Simulation summary

ordered CdHgSi0.5Ge0.5Se4 in C2 was studied in HSE06 hybrid DFT, where its mixing energy relative to CdHgGeSe4 and CdHgSiSe4 in the I-4 structure equals 0.428 meV atom⁻¹.